First-principles data

bare RuAl(110), surface Ru atom (bonded to 6 Al and 4 Ru, and to In of the adsorbate; level with the adsorbate-free surface's top heavy atom; one of 2 alike) beside reacted InMe3 (split into CH3In (on Al and Ru) and 2 × CH3 (on Al and Ru)), coverage 1.00 per nm²
functional: r²SCAN+rVV10
remark: other products may be lower
shortest Ru-Al bond distance: 2.53 Å
max. Ru-Al bond distance: 2.63 Å
d_min(Ru–Ru): 2.86 Å
longest Ru–Ru bond length: 3.22 Å
bond length between surface Ru and adsorbate In: 2.69 Å